DFT results

## Al_5/TiO₂(110) (rutile, clean surface), energetically preferred 3D or upright adsorption geometry
r2SCAN+rVV10 results
remark: the lowest form lies wholly beneath the top layer; depends on the slab's thickness
shortest Al-Al distance within the cluster: 2.72 Å
shortest distance to a surface O atom: 1.81 Å
net Bader charge on the cluster: 6.90 e
net Hirshfeld spin moment on the cluster: 0.6 μB
adhesion energy against the free cluster frozen in this shape (positive if bound): 11.14 eV

## a 2-atom Al cluster on bare RuO2(110), lowest flat-lying form
DFT-PBEsol results
remark: the slab's magnetism may be an artefact
shortest Al-Al distance within the cluster: 2.95 Å
shortest distance to a surface O atom: 1.85 Å
net Bader charge on the cluster: 3.49 e
net Hirshfeld spin moment on the cluster: 0.0 μB
adhesion energy against the free cluster frozen in this shape (positive if bound): 8.53 eV

## cluster of 5 aluminum atoms on a silanized, (101)-oriented α-cristobalite SiO₂ substrate with 2.4 trimethylsilyloxy and 2.4 OH groups per square nanometre, energetically preferred 3D or upright adsorption geometry
r2SCAN+rVV10 results
remark: may include a change of the surface itself; an atom lies within the surface
shortest Al-Al distance within the cluster: 2.46 Å
shortest distance to a surface O atom: 2.00 Å
net Hirshfeld spin moment on the cluster: 1.0 μB
adhesion energy against the free cluster frozen in this shape (positive if bound): 0.88 eV